compound  symmetry  functional  modulus of rigidity [GPa]  modulus of elasticity in tension [GPa]
Sc3ThZrCN4  Cm  r2SCAN meta-GGA  123  303
B3O6Y  P2_1  r2SCAN meta-GGA  91  228
Lu14Te18Zr  P1  r2SCAN+rVV10  35  86
Ga3GeNiY  I4mm  r2SCAN meta-GGA  43  113